| Crystal | Space group | Functional | Energy separation between the highest and second-highest valence bands at the VBM k-point [eV] | Minimum energy separation to the next conduction band for states near the CBM [eV] | Smallest energy separation to the next band among states near the valence band maximum [eV] |
|---|---|---|---|---|---|
| MnRbS2 | C2/c | r²SCAN+rVV10 | 0.48 | 1.82 | 0.23 |